Computed values

Task: estimate the PBEsol result for Mo_6/TiC(100) (clean surface) (minimum-energy configuration found, non-reacted with the surface) (remark: the same calculation in r2SCAN+rVV10 missed its lab check; rests on an intact structure that is metastable against reacting with the surface).
Answer: E_3 + E_3 − E<sub>N</sub> (adsorbed clusters, N the total number of atoms) 2.97 eV